Formula; System; Theory; Remark; Zn 1s XPS binding energy shift (initial-state approximation) referenced to the mean of all Zn sites in the defect-free film [eV]; Zn 1s BE shift (initial state only, same atom, defective minus pristine) [eV]
amorphous InGaZnO_x (In/Ga/Zn molar ratio 1/1/2); "Zn atom (bonded to 4 O and 1 H; to 4 O without the defect; 1.87 Å from the defect) at an O vacancy with one H 2.1 Å away (charge -1; as H on metal; the missing O was bonded to 1 Ga and 3 Zn; the metals nearest to the vacant site are Ga at 1.5 Å, Zn at 1.7 Å, Zn at 1.8 Å, Zn at 2.0 Å and Zn at 3.3 Å)"; r2SCAN; "not checked against measurements; a learned potential made the glass; it may ionize in a larger cell; metals trap two of the electrons, and in HSE06 such forms are almost never as stable as charge +1; without the cell's charged background, about 0.2 eV higher per unit of positive charge; with the core hole its sign may differ"; 0.13; 0.11
amorphous oxide of In and Zn in the atomic ratio 1:2; "Zn atom (bonded to 4 O; 2.81 Å from the defect) at an O vacancy holding one H (charge -1; as H on metal; the missing O was bonded to 3 Zn; nearest metals Zn at 1.7 Å, Zn at 1.7 Å, Zn at 2.8 Å, Zn at 3.1 Å and In at 3.1 Å)"; r2SCAN; "not checked against measurements; a learned potential made the glass; it may ionize in a larger cell; metals trap two of the electrons, and in HSE06 such forms are almost never as stable as charge +1; includes a lasting rearrangement of the glass; without the cell's charged background, about 0.2 eV higher per unit of positive charge; with the core hole its sign may differ"; 0.40; 0.31
amorphous Ga-Zn oxide (Ga:Zn = 1:5); "Zn atom (bonded to 5 O; 3.53 Å from the defect) at an O vacancy (charge 0; the missing O was bonded to 4 Zn; nearest metals Zn at 1.5 Å, Zn at 1.8 Å, Zn at 1.9 Å, Zn at 2.5 Å and Zn at 3.3 Å)"; r2SCAN; "not checked against measurements; a learned potential made the glass; with the core hole its sign may differ"; 0.12; 0.02
amorphous InGaZnO_x (In/Ga/Zn molar ratio 1/4/1); "Zn atom (bonded to 4 O; 2.42 Å from the defect) at an O vacancy holding two H (charge +2; as one H on metal and a hydroxyl; the missing O was bonded to 2 Ga and 1 Zn; nearest metals Ga at 1.9 Å, Ga at 2.2 Å, Zn at 2.6 Å, Ga at 3.0 Å and Ga at 3.6 Å)"; r2SCAN; "not checked against measurements; a learned potential made the glass; without the cell's charged background, about 0.2 eV higher per unit of positive charge; with the core hole its sign may differ"; 0.66; 0.65
amorphous InGaZnO_x (In/Ga/Zn molar ratio 3/1/1); "Zn atom (neighbours O at 1.93, 2.02 and 2.06 Å; H at 1.63 Å; nearest metal Zn at 3.20 Å; 1.63 Å from the defect) at an O vacancy holding one H (charge -1; as H on metal; the missing O was bonded to 2 In and 2 Zn; nearest metals Zn at 1.7 Å, In at 1.9 Å, Zn at 2.2 Å, In at 2.4 Å and Zn at 3.3 Å)"; r2SCAN; "not checked against measurements; a learned potential made the glass; it may ionize in a larger cell; metals trap two of the electrons, and in HSE06 such forms are almost never as stable as charge +1; without the cell's charged background, about 0.2 eV higher per unit of positive charge; with the core hole its sign may differ"; 0.43; -0.39
a-InGaZnO₄; "Zn atom (bonded to 4 O; 1.87 Å from the defect) at an O vacancy (charge +2; the missing O was bonded to 1 In, 1 Ga and 2 Zn; nearest metals Zn at 1.9 Å, Ga at 2.0 Å, Zn at 2.4 Å, In at 2.5 Å and Ga at 3.2 Å)"; r2SCAN; "not checked against measurements; a learned potential made the glass; without the cell's charged background, about 0.2 eV higher per unit of positive charge; with the core hole its sign may differ"; -0.17; 0.24
amorphous In-Zn oxide (In:Zn = 2:1); "Zn atom (bonded to 4 O; 2.19 Å from the defect) at an O vacancy holding two H (charge +2; as one H on metal and a hydroxyl; the missing O was bonded to 2 In and 2 Zn; nearest metals Zn at 2.2 Å, In at 2.2 Å, Zn at 2.3 Å, In at 2.6 Å and In at 2.9 Å)"; r2SCAN; "not checked against measurements; a learned potential made the glass; includes a lasting rearrangement of the glass; without the cell's charged background, about 0.2 eV higher per unit of positive charge; with the core hole its sign may differ"; 0.37; 0.37
amorphous oxide of Ga and Zn in the atomic ratio 1:2; "Zn atom (bonded to 4 O; 3.82 Å from the defect) at an O vacancy holding two H (charge +2; as one H on metal and a hydroxyl; the missing O was bonded to 1 Ga and 3 Zn; nearest metals Zn at 1.7 Å, Zn at 2.0 Å, Zn at 2.9 Å, Ga at 3.0 Å and Zn at 3.1 Å)"; r2SCAN; "not checked against measurements; a learned potential made the glass; includes a lasting rearrangement of the glass; without the cell's charged background, about 0.2 eV higher per unit of positive charge; with the core hole its sign may differ"; -0.32; 0.11
amorphous In-Zn oxide (In:Zn = 1:5); "Zn atom (bonded to 4 O; 3.76 Å from the defect) at an O vacancy holding one H (charge +1; as H on metal; the missing O was bonded to 4 Zn; nearest metals Zn at 1.9 Å, Zn at 1.9 Å, Zn at 2.1 Å, Zn at 2.6 Å and Zn at 3.2 Å)"; r2SCAN; "not checked against measurements; a learned potential made the glass; without the cell's charged background, about 0.2 eV higher per unit of positive charge; with the core hole its sign may differ"; -0.23; -0.01
amorphous InGaZnO_x (In/Ga/Zn molar ratio 5/1/6); "Zn atom (bonded to 4 O; 3.35 Å from the defect) at interstitial H (charge +1; as a hydroxyl; nearest metals Ga at 2.4 Å, In at 2.6 Å, Zn at 2.9 Å, In at 3.1 Å and In at 3.2 Å)"; r2SCAN; "not checked against measurements; a learned potential made the glass; without the cell's charged background, about 0.2 eV higher per unit of positive charge; with the core hole its sign may differ"; -0.10; -0.20
amorphous InGaZnO_x (In/Ga/Zn molar ratio 2/1/2); "Zn atom (bonded to 4 O; 3.74 Å from the defect) at an O vacancy with one H 2.2 Å away (charge -1; as H on metal; the missing O was bonded to 3 In and 1 Ga; the metals nearest to the vacant site are Ga at 1.6 Å, In at 2.2 Å, In at 2.5 Å, In at 2.5 Å and Ga at 3.4 Å)"; r2SCAN; "not checked against measurements; a learned potential made the glass; it may ionize in a larger cell; metals trap two of the electrons, and in HSE06 such forms are almost never as stable as charge +1; without the cell's charged background, about 0.2 eV higher per unit of positive charge; with the core hole its sign may differ"; -0.05; -0.01
amorphous oxide of In and Zn in the atomic ratio 1:3; "Zn atom (bonded to 4 O; 3.65 Å from the defect) at interstitial H (charge -1; as H on metal; nearest metals Zn at 1.6 Å, In at 1.9 Å, Zn at 2.7 Å, Zn at 3.0 Å and Zn at 3.1 Å)"; r2SCAN; "not checked against measurements; a learned potential made the glass; usually not the lowest form at this charge; without the cell's charged background, about 0.2 eV higher per unit of positive charge; with the core hole its sign may differ"; -0.29; -0.16